First-principles data

Q: What does r²SCAN give for YAuZn (Pnma, No. 62)?
A: The volume-normalised absorption cross-section of a small spherical particle in water over 400–700 nm is 27 μm²/μm³ and the volume-normalised absorption cross-section of a small spherical particle in water over 700–1350 nm is 4.7 μm²/μm³.

Q: What does r²SCAN+U+rVV10 give for CuNi<sub>2</sub>(SeO<sub>3</sub>)<sub>2</sub>Cl<sub>2</sub> (C2/m, No. 12)?
A: The net magnetic moment μ is 0.00 μB/atom.

Q: What does r²SCAN give for HfZr<sub>2</sub>Ni<sub>3</sub>PdAs<sub>4</sub> (Pm, No. 6)?
A: The number of 4d electrons per palladium atom in filled states is 9.2, the normalized first moment of the occupied Pd 4d projected density of states about E<sub>F</sub> is -3.79 eV, the number of 4s electrons per arsenic atom in filled states is 1.5, the normalized first moment of the occupied As 4s projected density of states about E<sub>F</sub> is -12.23 eV, the number of 4p electrons per arsenic atom in filled states is 3.8 and the normalized first moment of the occupied As 4p projected density of states about E<sub>F</sub> is -4.38 eV.

Q: What does r²SCAN give for Er<sub>2</sub>Mo<sub>3</sub>O<sub>10</sub>(SeO<sub>3</sub>)<sub>2</sub>·H<sub>2</sub>O (P2<sub>1</sub>/m, No. 11)?
A: The a-axis hole mass m<sub>h</sub>,a is 2.9 m_0 and the hole eff. mass (b direction) is 3.5 m_0.

Q: What does r²SCAN give for Ba2CuMoO6 (C2/m)?
A: The E<sub>hull</sub> is 44 meV/atom, the atomization energy per atom is 5.43 eV per atom and the crystallographic density D<sub>x</sub> is 6.39 g/cc.

Q: What does r²SCAN+rVV10 give for B1 TbSb?
A: The B<sub>0</sub> is 67 GPa.

Task: estimate the r²SCAN result for Sc<sub>2</sub>MnAl (P4/mmm, No. 123).
Answer: unscreened plasma energy of the conduction electrons 3.89 eV, minimum unscreened plasma energy over polarizations 3.26 eV, lowest-energy plasmon 13.96 eV, absorptance averaged over the solar spectrum in the opaque limit 46 %, luminous transmittance of a 10 nm thick film 30 % and hyperbolic spectral bandwidth Δ(ħω) 0.00 eV

Task: estimate the r²SCAN result for La<sub>2</sub>RuPt (P4/mmm, No. 123).
Answer: La 5d contribution to N(E<sub>F</sub>) in states per eV per La atom 0.21, La 4f contribution to N(E<sub>F</sub>) in states per eV per La atom 0.029, Ru 4d contribution to N(E<sub>F</sub>) in states per eV per Ru atom 0.29 and Pt 5d contribution to N(E<sub>F</sub>) in states per eV per Pt atom 0.059

Task: estimate the r²SCAN+rVV10 result for C<sub>12</sub>H<sub>11</sub>Br<sub>2</sub>CuN<sub>3</sub> (P2<sub>1</sub>, No. 4).
Answer: net magnetization 0.037 T

Task: estimate the r²SCAN result for Ta<sub>2</sub>FeB<sub>2</sub> (P4/mbm, No. 127).
Answer: d(log moment)/d(log volume) 1.37 and B 271 GPa

Task: estimate the r²SCAN result for ScPd<sub>6</sub>Au<sub>2</sub> (P4<sub>2</sub>/mnm, No. 136).
Answer: CIE 1976 lightness 78, CIELAB a* 2, yellowness (b*) 3 and colour coordinate C* (CIELAB) 3

Q: What does r²SCAN+U give for Ba<sub>3</sub>CuSb<sub>2</sub>O<sub>9</sub> (C2/m, No. 12)?
A: The maximum spin moment within an atomic sphere is 0.75 μ_B.

Task: estimate the r²SCAN result for PaCu4Al2 (I4/mmm).
Answer: ħω_p 3.07 eV, RMS Fermi velocity 3.34 ×10⁵ m/s, resistivity–mean free path product (ρλ) 19.1 ×10⁻¹⁶ Ω m², minimum plasma energy ħω_p 2.28 eV, Drude plasma energy (maximum over directions) 3.40 eV and ρλ along the most favorable axis 16.2 ×10⁻¹⁶ Ω m²

Task: estimate the r²SCAN+rVV10 result for KAgZn2Cl6 (C2/c).
Answer: electron effective mass 0.43 m_0

Q: What does r²SCAN give for LuScO<sub>3</sub> (P6<sub>3</sub>cm, No. 185)?
A: The number of 2p electrons per oxygen atom in filled states is 5.0 and the occupied O 2p band center relative to the valence band maximum is -2.20 eV.

Q: What does r²SCAN give for SrNiZn (C2/m)?
A: The ε<sub>2</sub>^inter(3 eV) is 8.9 and the ε<sub>2</sub>^inter(5 eV) is 2.9.